DFT results

| compound | system | functional | remark | out-of-plane electric field in the film (negative if it opposes the polarization) [MV/cm] |
|---|---|---|---|---|
| P4mm BaTiO₃(001) slab between two RuO₂-terminated SrRuO₃(001) electrodes held at the same potential | 17 cation layers, BaO-terminated, cubic perovskite SrRuO₃ strained to match the film, abrupt interfaces, single domain | RPBE on r2SCAN+rVV10 geometries | not checked against measurements; sensitive to spin; a band edge may be pinned at the Fermi level | -2.2 |
| shorted FeCAP made of (001)-oriented Pca21 Hf₀.₅Zr₀.₅O₂ and Mo(110) electrodes | 8 cation planes thick, ordered alloy, bcc Mo strained to fit the film, single domain, polarization counted from cubic fluorite, with Si in place of all the outermost cations at its top interface, polarized away from the top interface | TASK on r2SCAN+rVV10 geometries | not checked against measurements | 0.1 |
| shorted FeCAP made of (001)-oriented Pca21 Hf₀.₅Zr₀.₅O₂ and W(110) electrodes | 8 cation layers thick, ordered alloy, bcc W strained to match the film, abrupt interfaces, single domain, polarization relative to cubic fluorite, 1/2 extra H per outermost cation at the top interface, P pointing away from that interface | TASK on r2SCAN+rVV10 geometries | not checked against measurements | 0.5 |
| shorted FeCAP made of (111)-oriented Pca21 Hf₀.₅Zr₀.₅O₂ and Ru(0001) electrodes | 6 cation planes thick, ordered alloy, hcp Ru strained to fit the film, abrupt single-domain model, polarization counted from cubic fluorite, with 1/2 O added and 1/2 H added for each outermost cation at its top interface, polarized away from the top interface | PBEsol on r2SCAN+rVV10 geometries | not checked against measurements | -1.4 |